First-principles data

According to r²SCAN+SOC, Pt4Sc2Mg2B (space group I4/mmm) has an atomic volume of 16.1 Å^3/atom.

At the MACE-MPA-0 (machine-learned potential) level, WPd2Ag (space group P4/mmm) shows an atomic volume of 16.0 Å^3/atom.

According to r²SCAN+D4, InBPAs (space group Pmm2) has an atomic volume of 18.9 Å^3/atom.

According to r²SCAN+SOC, Cd3Hg2S2Te3 (space group Imm2) has an atomic volume of 31.0 Å^3/atom.

At the DFT-PBEsol level, ZnCd2S2Te (space group I-4m2) shows an atomic volume of 25.5 Å^3/atom.

At the DFT-PBEsol level, SnZnCu2S2Se2 (space group C2) shows an atomic volume of 21.0 Å^3/atom.

According to r²SCAN+D3(BJ)-ATM, HfSn4S6Se4 (space group P3m1) (-0.75% biaxial strain in the (0001) plane) has an atomic volume of 24.1 Å^3/atom.

According to hybrid DFT (HSE06), NbLaMg2O6 (space group I4/m) has an atomic volume of 13.7 Å^3/atom.

At the PET-OMAD-S (machine-learned potential) level, MgZr3N (space group Pmmm) shows an atomic volume of 18.5 Å^3/atom.

According to DFT-PBEsol, ZnCdMg2Se4 (space group Amm2) has an atomic volume of 25.6 Å^3/atom.

At the DFT (r2SCAN) level, ZrHfCS (space group P-6m2) shows an atomic volume of 15.2 Å^3/atom.

At the DFT (r2SCAN) level, Ta3ZrC4 (space group Pmmm) shows an atomic volume of 11.5 Å^3/atom.